GGA-PBEsol predicts that a phosphorus-on-tellurium substitution (P_Te) (site 3 of 4) in monoclinic Cd3 Hg3 S2 Te4 in #6 (site fraction 1/8) has a computed occupied-unoccupied gap of 0.000 eV. MS-B86bl predicts that In3Ga3N2As4 in Cm has a computed occupied-unoccupied gap of 0.000 eV.